bare W(110), reaction WF6 → WF5* + F* at a full inhibitor layer of butanethiol (bound by BuSH → C4H9S* + ½ H2; 6.1 per nm²), 1.48 nm² cell, gas at 10 Pa | transition-state theory on r²SCAN+rVV10 (remark: not checked against measurements; from a constrained structure, not a true saddle; its electronic state is in doubt; the adsorbed precursor is ionized, so this holds only at about one per cell; the final products' energy is unknown; the inhibitors move aside, over an unknown barrier; the top may be a constrained point on the way into the layer; with estimated vibrations) | log10(r_net / s⁻¹) per site at 250 °C, competing reactions neglected -18.6 | log10(r_net / s⁻¹) per site at 400 °C, competing reactions neglected -14.4 | log10(r_net / s⁻¹) per site at 550 °C, competing reactions neglected -11.6
non-crystalline Al2O3 with an areal fluorine density of 7.2 atoms nm⁻², reaction RuCp2 → Ru(C5H5)* + C5H5* (RuCp2 = bis(cyclopentadienyl)ruthenium), 1.11 nm² supercell, gas pressure 10 Pa | transition-state theory on optB88-vdW//r²SCAN+rVV10 (remark: r2SCAN+rVV10 missed its lab check on sticking probabilities; a lower path may exist; a structure isn't fully relaxed; one patch of a glass that a learned potential made; the product can fall back, so it assumes a further step that takes 1 s; the slab has a lower form) | log10(r_net / s⁻¹) per site at 150 °C, competing reactions neglected -32.9 | log10(r_net / s⁻¹) per site at 250 °C, competing reactions neglected -29.0 | log10(r_net / s⁻¹) per site at 350 °C, competing reactions neglected -26.4 | log10(r_net / s⁻¹) per site at 450 °C, competing reactions neglected -24.5
Si(110) covered by a monolayer of hydrogen (one atom bound to each uppermost Si), reaction Si-H* + RuCp2 → Si-Ru(C5H5)* + CpH (RuCp2 = bis(cyclopentadienyl)ruthenium), 1.25 nm² supercell, gas pressure 10 Pa | transition-state theory on rev-vdW-DF2//r²SCAN+rVV10 (remark: this method missed its lab check on sticking probabilities; other bonds change too) | log10(r_net / s⁻¹) per site at 150 °C, competing reactions neglected -21.6 | log10(r_net / s⁻¹) per site at 250 °C, competing reactions neglected -17.3 | log10(r_net / s⁻¹) per site at 350 °C, competing reactions neglected -14.3 | log10(r_net / s⁻¹) per site at 450 °C, competing reactions neglected -12.1
disordered RuO2 layer on Ru(0001), with 3.8 OH per nm² (a model of ruthenium's native oxide), reaction HfCpCl3 → Hf(C5H5)Cl2* + Cl* (HfCpCl3 = trichloro(cyclopentadienyl)hafnium), 1.57 nm² cell, gas at 10 Pa | transition-state theory on rev-vdW-DF2//r²SCAN+rVV10 (remark: this method missed its lab check on sticking probabilities; a structure isn't fully relaxed; an unconfirmed saddle; includes a change of the surface's moments; its electronic state is in doubt; one patch of a glass that a learned potential made; the product can fall back, so it assumes a further step that takes 1 s; with estimated vibrations) | log10(r_net / s⁻¹) per site at 150 °C, competing reactions neglected 2.5 | log10(r_net / s⁻¹) per site at 250 °C, competing reactions neglected 1.2 | log10(r_net / s⁻¹) per site at 350 °C, competing reactions neglected -1.4 | log10(r_net / s⁻¹) per site at 450 °C, competing reactions neglected -3.3
Ru(0001) slab carrying a complete H adlayer in the fcc hollows, reaction Ru(tmm)(CO)3 → Ru(CO)3* + tmm* (Ru(tmm)(CO)3 = tricarbonyl(trimethylenemethane)ruthenium), 1.01 nm² supercell, gas pressure 10 Pa | transition-state theory on r²SCAN+rVV10 (remark: this method missed its lab check on sticking probabilities; another reaction may be faster; the product can fall back, so it assumes a further step that takes 1 s; the saddle may be that of another motion; with estimated vibrations) | log10(r_net / s⁻¹) per site at 150 °C, competing reactions neglected -19.5 | log10(r_net / s⁻¹) per site at 250 °C, competing reactions neglected -18.4 | log10(r_net / s⁻¹) per site at 350 °C, competing reactions neglected -17.7 | log10(r_net / s⁻¹) per site at 450 °C, competing reactions neglected -17.1
a-HfO2 (6.7 OH/nm²), reaction Hf(NMe2)4 → HfC8H24N4(H)* (in which the surface's O-H bond parts, with what it took from the surface in brackets; Hf(NMe2)4 = tetrakis(dimethylamido)hafnium) at a full inhibitor layer of 1,2-ethanedithiol (bound by ethanedithiol + OH* → C2H5S2* + H2O; 3.3 per nm²), 1.19 nm² supercell, gas pressure 10 Pa | transition-state theory on ωB97M-V//r²SCAN+rVV10 (remark: not checked against measurements; one patch of a glass that a learned potential made; other bonds change too; the product can fall back, so it assumes a further step that takes 1 s; with estimated vibrations) | log10(r_net / s⁻¹) per site at 150 °C, competing reactions neglected -7.3 | log10(r_net / s⁻¹) per site at 250 °C, competing reactions neglected -9.9 | log10(r_net / s⁻¹) per site at 350 °C, competing reactions neglected -11.6
bare Cu(111) surface, reaction Ir(MeCp)(chd) → C12H14Ir* + H* (by C-H scission; Ir(MeCp)(chd) = (1,3-cyclohexadiene)(methylcyclopentadienyl)iridium) at a full inhibitor layer of aniline (bound by aniline → C6H6N* + ½ H2; 5.4 per nm²), less one molecule per cell,, 1.48 nm² supercell, gas pressure 10 Pa | transition-state theory on optB88-vdW//r²SCAN+rVV10 (remark: not checked against measurements; assumes that the H is carried off; with estimated vibrations) | log10(r_net / s⁻¹) per site at 150 °C, competing reactions neglected -24.7 | log10(r_net / s⁻¹) per site at 250 °C, competing reactions neglected -20.2 | log10(r_net / s⁻¹) per site at 350 °C, competing reactions neglected -17.1
bare TiN(100) slab, reaction [C4H10Si]H* + Ru(EtCp)2 → [C4H10Si]Ru(EtCp)* + EtCpH (Ru(EtCp)2 = bis(ethylcyclopentadienyl)ruthenium) at a full inhibitor layer of butylsilane (bound by SiH3(nBu) → SiC4H11* + ½ H2; 5.6 per nm²), 1.78 nm² supercell, gas pressure 10 Pa | transition-state theory on rev-vdW-DF2//r²SCAN+rVV10 (remark: not checked against measurements; from a constrained structure, not a true saddle; other bonds change too; the final products' energy is unknown; with estimated vibrations) | log10(r_net / s⁻¹) per site at 150 °C, competing reactions neglected -88.1 | log10(r_net / s⁻¹) per site at 250 °C, competing reactions neglected -71.4 | log10(r_net / s⁻¹) per site at 350 °C, competing reactions neglected -60.1
a-SiO2 (4.1 OH/nm²), reaction AlH3(NMe3) → AlH3* + NMe3 (AlH3(NMe3) = trihydrido(trimethylamine)aluminium), 1.45 nm² supercell, gas pressure 10 Pa | transition-state theory on r²SCAN+rVV10 (remark: this method missed its lab check on sticking probabilities; one patch of a glass that a learned potential made; the saddle may be that of another motion; the slab has a lower form) | log10(r_net / s⁻¹) per site at 150 °C, competing reactions neglected 0.8 | log10(r_net / s⁻¹) per site at 250 °C, competing reactions neglected 1.6 | log10(r_net / s⁻¹) per site at 350 °C, competing reactions neglected 1.7 | log10(r_net / s⁻¹) per site at 450 °C, competing reactions neglected 1.7
bare Co(0001) surface, reaction [C2H5O]* + HfCl4 → Cl* + [C2H5O]HfCl3 at a full inhibitor layer of ethanol (bound by EtOH → C2H5O* + ½ H2; 5.4 per nm²), 1.47 nm² supercell, gas pressure 10 Pa | transition-state theory on rev-vdW-DF2//r²SCAN+rVV10 (remark: not checked against measurements; a lower path may exist; from a constrained structure, not a true saddle; the top may be a constrained point on the way into the layer; with estimated vibrations) | log10(r_net / s⁻¹) per site at 150 °C, competing reactions neglected -8.8 | log10(r_net / s⁻¹) per site at 250 °C, competing reactions neglected -7.2 | log10(r_net / s⁻¹) per site at 350 °C, competing reactions neglected -6.1
amorphous MoO3 with 4.1 OH per nm² (a model of molybdenum's native oxide), carrying the product of O-H* + Ru(acac)3 → O-Ru(acac)2* + Hacac, reaction Ru(acac)2* + H2 → RuH(acac)* + Hacac, 1.46 nm² supercell, gas pressure 10 Pa | transition-state theory on optB88-vdW//r²SCAN+rVV10 (remark: not checked against measurements; one patch of a glass that a learned potential made; the precursor's own reaction is doubtful) | log10(r_net / s⁻¹) per site at 150 °C, competing reactions neglected -14.5 | log10(r_net / s⁻¹) per site at 250 °C, competing reactions neglected -13.4 | log10(r_net / s⁻¹) per site at 350 °C, competing reactions neglected -10.3 | log10(r_net / s⁻¹) per site at 450 °C, competing reactions neglected -8.0
hydroxylated rutile SnO2(110), with 4.7 terminal OH and 4.7 bridging OH per nm², reaction O-H* + HfCl4 → O-HfCl3* + HCl at a full inhibitor layer of (dimethylamino)trimethylsilane (bound by SiMe3(NMe2) + H* → SiC3H9* + C2H7N; 2.3 per nm²), 1.29 nm² cell, gas at 10 Pa | transition-state theory on r²SCAN+rVV10 (remark: not checked against measurements; from a constrained structure, not a true saddle; sensitive to the slab's thickness; with estimated vibrations) | log10(r_net / s⁻¹) per site at 150 °C, competing reactions neglected -16.1 | log10(r_net / s⁻¹) per site at 250 °C, competing reactions neglected -13.3 | log10(r_net / s⁻¹) per site at 350 °C, competing reactions neglected -11.3
hydroxylated monoclinic ZrO2(-111) with 4.5 bridging OH nm⁻², reaction Ru(C6H6)(chd) → Ru(C6H6)* + chd (Ru(C6H6)(chd) = (benzene)(1,3-cyclohexadiene)ruthenium), 1.33 nm² supercell, gas pressure 10 Pa | transition-state theory on HSE06-D3(BJ)//r²SCAN+rVV10 (remark: r2SCAN+rVV10 missed its lab check on sticking probabilities; a lower path may exist) | log10(r_net / s⁻¹) per site at 150 °C, competing reactions neglected -12.5 | log10(r_net / s⁻¹) per site at 250 °C, competing reactions neglected -10.4 | log10(r_net / s⁻¹) per site at 350 °C, competing reactions neglected -8.9 | log10(r_net / s⁻¹) per site at 450 °C, competing reactions neglected -7.8
bare Mo(110), reaction Ta(NtBu)(NMe2)3 → Ta(NtBu)(NMe2)2* + NMe2* (Ta(NtBu)(NMe2)3 = (tert-butylimido)tris(dimethylamido)tantalum) at a full inhibitor layer of aniline (bound by aniline → C6H6N* + ½ H2; 2.6 per nm²), 1.54 nm² cell, gas at 10 Pa | transition-state theory on optB88-vdW//r²SCAN+rVV10 (remark: not checked against measurements; from a constrained structure, not a true saddle; the final products' energy is unknown; with estimated vibrations) | log10(r_net / s⁻¹) per site at 150 °C, competing reactions neglected -36.0 | log10(r_net / s⁻¹) per site at 250 °C, competing reactions neglected -30.3 | log10(r_net / s⁻¹) per site at 350 °C, competing reactions neglected -26.4
bare TiSi2(001) in the C54 phase, reaction Hf(MeCp)2Me(OMe) → Hf(MeCp)2Me* + OMe* (Hf(MeCp)2Me(OMe) = methoxo(methyl)bis(methylcyclopentadienyl)hafnium), 1.57 nm² supercell, gas pressure 10 Pa | transition-state theory on optB88-vdW//r²SCAN+rVV10 (remark: r2SCAN+rVV10 missed its lab check on sticking probabilities; a lower, reacted state exists; other bonds change too; the product can fall back, so it assumes a further step that takes 1 s; the saddle may be that of another motion; the slab has a lower form) | log10(r_net / s⁻¹) per site at 150 °C, competing reactions neglected 3.8 | log10(r_net / s⁻¹) per site at 250 °C, competing reactions neglected 2.6 | log10(r_net / s⁻¹) per site at 350 °C, competing reactions neglected -0.4 | log10(r_net / s⁻¹) per site at 450 °C, competing reactions neglected -2.6
amorphous Si3N4 slab terminated by F (4.3 per nm²) and NH (4.3 per nm²), reaction N-H* + Ru(PhEt)(Et-chd) → N-Ru(Et-chd)(PhEt·H)* (Ru(PhEt)(Et-chd) = (1-ethyl-1,4-cyclohexadiene)(ethylbenzene)ruthenium), 1.16 nm² supercell, gas pressure 10 Pa | transition-state theory on r²SCAN+rVV10 (remark: this method missed its lab check on sticking probabilities; a higher saddle may lie on the way; a lower path may exist; crowded by its periodic images; its edge-sharing tetrahedra may be unusually reactive; one patch of a glass that a learned potential made; the product can fall back, so it assumes a further step that takes 1 s; the slab has a lower form; with estimated vibrations) | log10(r_net / s⁻¹) per site at 150 °C, competing reactions neglected -17.5 | log10(r_net / s⁻¹) per site at 250 °C, competing reactions neglected -16.2 | log10(r_net / s⁻¹) per site at 350 °C, competing reactions neglected -16.2 | log10(r_net / s⁻¹) per site at 450 °C, competing reactions neglected -16.1
a-Ta2O5 (4.7 OH/nm²), reaction C2H5O* + H2 → EtOH + H* at a full inhibitor layer of ethanol (bound by EtOH + OH* → C2H5O* + H2O; 4.7 per nm²), 1.27 nm² supercell, gas pressure 10 Pa | transition-state theory on optB88-vdW//r²SCAN+rVV10 (remark: r2SCAN+rVV10 missed its lab check on layers' densities and losses; a higher saddle may lie on the way; an unconfirmed saddle; one patch of a glass that a learned potential made; the loss may only thin the layer; the slab has a lower form; with estimated vibrations) | log10(r_net / s⁻¹) per site at 150 °C, competing reactions neglected -17.2 | log10(r_net / s⁻¹) per site at 250 °C, competing reactions neglected -12.5 | log10(r_net / s⁻¹) per site at 350 °C, competing reactions neglected -9.4 | log10(r_net / s⁻¹) per site at 450 °C, competing reactions neglected -7.2
4H-SiC(0001) with 1 ML of OH (one atop each surface Si), reaction Mo(PhEt)2 → Mo(PhEt)* + PhEt (Mo(PhEt)2 = bis(ethylbenzene)molybdenum), 0.98 nm² supercell, gas pressure 10 Pa | transition-state theory on r²SCAN+rVV10 (remark: this method missed its lab check on sticking probabilities; a lower path may exist; an electron probably moves on adsorption; crowded by its periodic images; on the hexagonally stacked one of this polytype's two terraces; the path was followed in a higher electronic state; the saddle covers only part of the step; the saddle may be that of another motion) | log10(r_net / s⁻¹) per site at 150 °C, competing reactions neglected -18.9 | log10(r_net / s⁻¹) per site at 250 °C, competing reactions neglected -15.5 | log10(r_net / s⁻¹) per site at 350 °C, competing reactions neglected -13.1 | log10(r_net / s⁻¹) per site at 450 °C, competing reactions neglected -11.4